According to HSE06, a Si atom (bonded to 4 O at 1.62 to 1.64 Å; 1.8 Å into the amorphous SiO2 from the Si/SiO2 interface at the channel's upper face) in a stack of HfO₂/SiO₂ gate stack on Si(001) (remark: one small model of the interface) has a ground-state IAO charge of Si of 1.83 e.